* amorphous GeO2, one He atom, at one cell's bottleneck, in a ring of 7 Ge and 7 O atoms, centred 1.95 Å from the nearest atom of the undisturbed glass, closest contact He to O 2.32 Å, at the transition state: r2SCAN+rVV10 (remark: a learned potential made the glass) Bader charge of He -0.02 e, largest displacement of an atom of the glass 0.42 Å, strain energy of the glass 0.12 eV
* Si-rich hydrogenated amorphous silicon nitride (a-SiN:H, 13 at.% H, Si52N56H16 supercell), one He atom, static geometry at the minimum-energy site of one simulation cell, centre 2.14 Å from the closest atom of the guest-free glass, closest contact He···H = 2.16 Å: r2SCAN+rVV10 (remark: the glass is a bond-switching model) Bader charge of He -0.02 e, largest displacement of an atom of the glass 0.06 Å, strain energy of the glass 0.00 eV
* hexagonal cobalt in P6_3/mmc, no. 194, interstitial helium diffusion, ferromagnetic, at the highest saddle for diffusion along [001], He next to 6 Co: RPBE Bader charge of He -0.15 e, Bader volume of He 3.5 Å³, magnetic moment of He 0.02 μB, change in total magnetic moment from the perfect crystal -0.2 μB
* CoSi2 in Fm-3m, He migration by the interstitial mechanism, on the way He takes a site of Co and pushes that atom out, at the highest saddle for diffusion in three dimensions, He next to 8 Si and 6 Co, host Co displaced off the lattice sites: r²SCAN Bader charge of He -0.12 e, Bader volume of He 4.2 Å³
* Si30B8O72 model of borosilicate glass with four B for every 15 Si, one He atom, at one cell's bottleneck, in a ring of 8 Si, 2 B and 10 O atoms, centred 2.48 Å from the nearest atom of the undisturbed glass, closest contact He to O 2.55 Å, at the transition state: r2SCAN+rVV10 (remark: the glass is a bond-switching model) Bader charge of He -0.01 e, largest displacement of an atom of the glass 0.08 Å, strain energy of the glass 0.01 eV
* a-In2O3, one He atom, at one cell's bottleneck, in a ring of 4 In and 4 O atoms, centred 1.41 Å from the nearest atom of the undisturbed glass, closest contact He to In 2.17 Å, at the transition state: r2SCAN+rVV10 (remark: a learned potential made the glass; bonds of the glass change) Bader charge of He -0.04 e, largest displacement of an atom of the glass 0.99 Å, strain energy of the glass 0.62 eV
* orthorhombic zirconium disilicide in Cmcm, no. 63, interstitial helium diffusion, top of the in-plane migration barrier, (010) plane, He in a 1Zr+2Si environment, host Si off-lattice: r²SCAN Bader charge of He -0.12 e, Bader volume of He 4.7 Å³
* amorphous TiSi2O6, one He atom, at one cell's bottleneck, in a ring of 3 Ti, 4 Si and 7 O atoms, centred 2.07 Å from the nearest atom of the undisturbed glass, closest contact He to O 2.25 Å, at the transition state: r2SCAN+rVV10 (remark: a learned potential made the glass) Bader charge of He -0.02 e, largest displacement of an atom of the glass 0.28 Å, strain energy of the glass 0.07 eV
* a-CaMgSi2O6, one He atom, at one cell's bottleneck, in a ring of 2 Ca, 1 Mg, 1 Si and 4 O atoms, centred 1.98 Å from the nearest atom of the undisturbed glass, closest contact He to Ca 2.15 Å, at the transition state: r2SCAN+rVV10 (remark: a learned potential made the glass) Bader charge of He -0.03 e, largest displacement of an atom of the glass 0.20 Å, strain energy of the glass 0.12 eV
* single He atom inserted into amorphous WSi2, in one cell, at the most stable site, with nearby atoms Si 2.50, Si 2.50, Si 2.58, Si 2.59, Si 2.61, Si 2.62, Si 2.62, W 2.94, W 2.95, W 3.32, W 3.32, W 3.52 Å away: r²SCAN (remark: a learned potential made the glass) Bader charge of He -0.09 e, rough partial volume of He 4.1 Å³, largest displacement of a host atom (one of Si) 0.21 Å